DFT results

Within DFT-r2SCAN, HfZrMo2 (P4/mmm) is found to have a density of states within about 0.2 eV of the Fermi level of 1.624 states/eV per atom, a mean Fermi velocity of 4.110 10⁵ m/s, a Drude plasma energy (mean over directions) of 7.794 eV, a Drude plasma energy (in the basal plane) of 7.715 eV, a Drude plasma energy (along c) of 7.949 eV and a resistivity times mean free path, ρλ (mean over directions) of 4.422 10⁻¹⁶ Ω m².
Within rSCAN, Zr3Sb (Pm-3m) (on the lattice of Ti3Sb) is found to have a density of states within about 0.2 eV of the Fermi level of 1.188 states/eV per atom and a mean Fermi velocity of 3.941 10⁵ m/s.
Within DFT-HSE06, Mg2Rh6C (Fm-3m) is found to have a density of states within about 0.2 eV of the Fermi level of 0.503 states/eV per atom.
Within DFT-r2SCAN, FeAu2Cu (P4/mmm) is found to have a density of states within about 0.2 eV of the Fermi level of 0.507 states/eV per atom, a mean Fermi velocity of 6.177 10⁵ m/s, a spin polarisation near the Fermi level of -46.71 % and a largest spin moment on one atom of 3.267 μB.
Sr2Au (Pnnm) (+2.4% biaxial strain in (010), no Poisson relaxation) was studied in r2SCAN+SOC, where its density of states within about 0.2 eV of the Fermi level equals 0.597 states/eV per atom, its energy relative to the unstrained cell equals 6.483 meV/atom and its mean in-plane stress, positive in tension equals 0.994 GPa.
Within r2SCAN+D3(BJ), 1T-NbSe2 (uniaxially strained by -0.75% along [1-100]) is found to have a density of states within about 0.2 eV of the Fermi level of 0.587 states/eV per atom, a mean Fermi velocity of 4.633 10⁵ m/s, an energy relative to the unstrained cell of 0.565 meV/atom and a uniaxial stress, positive in tension of -0.883 GPa.
Within AM05, cubic Laves phase NbCr2 ([001] axis strained by +1.6%, remaining dimensions unchanged) is found to have a density of states within about 0.2 eV of the Fermi level of 1.172 states/eV per atom, an energy relative to the unstrained cell of 3.336 meV/atom and a uniaxial stress, positive in tension of 5.136 GPa.
Cu2SnS3 (Imm2) (+2% biaxial strain in the (001) plane) was studied in DFT-r2SCAN, where its density of states within about 0.2 eV of the Fermi level equals 0.052 states/eV per atom, its energy relative to the unstrained cell equals 3.961 meV/atom and its mean in-plane stress, positive in tension equals 1.569 GPa.
Within LDA+SOC, IrPdO4 (Cmmm) (biaxial ε_∥ = +0.75%, (001) plane) is found to have a density of states within about 0.2 eV of the Fermi level of 0.796 states/eV per atom and a largest spin moment on one atom of 0.000 μB.
Within AM05, BaPt2B2C (I4/mmm) is found to have a density of states within about 0.2 eV of the Fermi level of 0.163 states/eV per atom.
Within DFT-PBEsol, Mo3TiC2Ge2 (P3m1) (on the lattice of Nb3TiC2Ge2) (remark: doubtful) is found to have a density of states within about 0.2 eV of the Fermi level of 0.459 states/eV per atom.
LaPt4Zn (Cmmm) was studied in LDA (VWN), where its density of states within about 0.2 eV of the Fermi level equals 0.422 states/eV per atom.
Ca2RuGaN (P4/mmm) was studied in DFT-PBEsol, where its density of states within about 0.2 eV of the Fermi level equals 0.296 states/eV per atom, its shear modulus (Hill average) equals 50.90 GPa, its Young's modulus (Hill average) equals 128.0 GPa, its elastic constant C11 equals 152.2 GPa, its elastic constant C12 equals 5.35 GPa and its elastic constant C13 equals 50.51 GPa.
NaCl-type ScSe (biaxial ε_∥ = +0.75%, (110) plane) was studied in DFT-PBEsol, where its density of states within about 0.2 eV of the Fermi level equals 0.599 states/eV per atom, its mean Fermi velocity equals 6.603 10⁵ m/s, its energy relative to the unstrained cell equals 1.139 meV/atom and its mean in-plane stress, positive in tension equals 1.189 GPa.
Within DFT (LDA), CdGaAsTe (R3m) is found to have a density of states within about 0.2 eV of the Fermi level of 0.060 states/eV per atom.
Within PBEsol+SOC, MgTiRu2 (P4/mmm) (with the lattice vectors of MgVRu2) is found to have a density of states within about 0.2 eV of the Fermi level of 0.963 states/eV per atom and a mean Fermi velocity of 3.742 10⁵ m/s.